| Compound | Space group | Functional | Total magnetic moment per atom [μB per atom] |
|---|---|---|---|
| Ta2VCo2Si3 | Cmc21 | DFT-PBE | 0.00 |